[RPBE] oxygen vacancy (V_O) in the vicinity of the GeO2/Ge(001) interface, 2.1 Å into the amorphous GeO2 from interface 1, total charge 0, reaction: Ge-Ge + H2 → Ge-H + H-Ge (remark: one path at one site in one model; may include a change elsewhere in the stack; not checked against measurements): forward barrier = 2.43 eV, reverse barrier = 1.92 eV, reaction energy (final less initial state) = 0.51 eV